Calculated properties

SrFeCl4 (I4122)
functional: r2SCAN+U+rVV10
calculated band gap: 2.97 eV

ordered Hf0.8Ti0.2N (I4/m)
functional: hybrid DFT (HSE06)
calculated band gap: 0.00 eV

osmium tetracarbonyl dichloride (OsC4O4Cl2) (C2/c)
functional: hybrid DFT (HSE06)
calculated band gap: 4.22 eV

K2HgSnI4 (C2/m)
functional: hybrid DFT (HSE06)
calculated band gap: 2.60 eV

Ra3HgNb2O9 (P-3m1)
functional: hybrid DFT (HSE06)
calculated band gap: 4.27 eV

HgBHS (R3m)
functional: hybrid DFT (HSE06)
calculated band gap: 0.00 eV

Y2O2(CO3) (C2/c)
functional: hybrid DFT (HSE06)
calculated band gap: 6.16 eV

Rb2Sn3Cl8 (C2/m)
functional: hybrid DFT (HSE06)
calculated band gap: 3.62 eV